DFT results

(001)-oriented CsYbI₃ surface (space group Pnma), 12.5 Å film; HSEsol (remark: 4f levels left out); calculated VBM–CBM gap: 4.61 eV
Pt3Pd (space group P63/mmc), (0001) surface, 7.0 Å film; HSE; calculated VBM–CBM gap: 0.00 eV
(010)-oriented TaSiC₂ surface (space group Cm), 6.5 Å film; r²SCAN+SOC; calculated VBM–CBM gap: 0.00 eV
HfSeTe (space group C2/m), 2D sheet, 3 layers; HSE06+D3(BJ); calculated VBM–CBM gap: 0.42 eV
(100)-oriented NiAl₂ surface (space group Immm), 6.2 Å film; TM; calculated VBM–CBM gap: 0.00 eV
SrAg₂Te₂ (space group I4/mmm); HISS; calculated VBM–CBM gap: 1.53 eV
Ca₂Ag₆Zn (space group P3̄m1); HSE; calculated VBM–CBM gap: 0.00 eV
BaIrSnGe (space group P4/nmm), (100) surface, 6.3 Å film; DFT-LDA; calculated VBM–CBM gap: 0.00 eV
TiCoRhAl (space group I4̄m2); HSE; calculated VBM–CBM gap: 0.00 eV
(110)-oriented MgCdSSe surface (space group P4/mmm), 16.3 Å film; HSE; calculated VBM–CBM gap: 0.83 eV
ZrNb3C3 (space group R3m), (11-20) surface, 6.3 Å film; HISS; calculated VBM–CBM gap: 0.00 eV
KTmS₂ (space group R3̄m); HSE (remark: doubtful); calculated VBM–CBM gap: 2.98 eV
RbK4F5 (space group C2/m); r²SCAN+D4; calculated VBM–CBM gap: 6.83 eV
(010)-oriented Fe₉Ge surface (space group C2/m), 7.9 Å film; HSE; calculated VBM–CBM gap: 0.00 eV
Fe3Pt6Mn2Ni (space group C2/m); HSE (remark: not the ground state; doubtful: the cell isn't fully relaxed); calculated VBM–CBM gap: 0.00 eV
(100)-oriented BaIrRhB₂ surface (space group I4̄m2), 7.8 Å film; HSE12s; calculated VBM–CBM gap: 0.00 eV
Cd₂SnS₄ (space group I4̄2m); HSE; calculated VBM–CBM gap: 2.72 eV
(112̄0)-oriented Y₃AuZn₂ surface (space group P3̄m1), 12.5 Å film; GGA-PBEsol; calculated VBM–CBM gap: 0.00 eV
BaHo₂PdO₅ (space group P4/mbm); HISS; calculated VBM–CBM gap: 5.04 eV
Sb₄SiSe₈ (space group F4̄3m); GGA-PBEsol; calculated VBM–CBM gap: 0.46 eV
(100)-oriented Cd₄HgS₄Se surface (space group Imm2), 8.3 Å film; HSE; calculated VBM–CBM gap: 2.12 eV
(010)-oriented Lu₂Zr₂O₇ surface (space group C2/m), 9.2 Å film; HISS; calculated VBM–CBM gap: 5.71 eV
(110)-oriented MgSc₂Mn surface (space group P4/mmm), 4.5 Å film; HSE; calculated VBM–CBM gap: 0.00 eV
LaPd4Hg (space group F-43m); GGA-PBEsol; calculated VBM–CBM gap: 0.00 eV